Computed values

1. orthorhombic Ga2GeO5 in Pnnm, #58, P-for-O substitution (site 2 of 4), 1 in every 20 substituted: MS-B86bl total spin moment per cell 1 Bohr magnetons, maximum site-projected spin moment 0.321 Bohr magnetons